silver tungsten fluoride AgWF8 [P4/nmm]
functional: PBE0
E_g^PBE0: 2.92 eV